* Al8Fe4Nb (space group I4/mmm, No. 139), transition: Curie: PBE linear response θCW (linear response) 674 K, energy width of the spin-wave dispersion from a linear-response (LR) calculation 600 meV
* Pt3MnTl2S6 (space group P-3m1, No. 164): r²SCAN ρ_calc 7.85 g/cm^3, ΔE vs. competing phases 9 meV atom⁻¹, atomisation energy per atom 4.13 eV per atom
* CaHg2 (space group P6/mmm): r²SCAN magnetization M 0.0 Bohr magnetons per atom
* TeBr2 (space group P21/c): HSE06 computed band gap 1.5 eV
* BiRbGeS4 (space group P21/c, No. 14): r2SCAN+rVV10 ρ_calc 4.36 g/cm^3, ΔE vs. competing phases -15 meV atom⁻¹, atomisation energy per atom 3.59 eV per atom; vs experiment: BiRbGeS4 (monoclinic): density = 4.287 g/cm³ (153 K, X-ray diffraction)
* GaZnRbAs2 (space group I-4m2, No. 119): r²SCAN E_form -0.5 eV per atom
* MnP-type vanadium(II) sulfide: PBE shear modulus G 81 GPa, Young's modulus E 206 GPa
* WHoB4 (space group Cmmm, No. 65): PBE bulk modulus K 226 GPa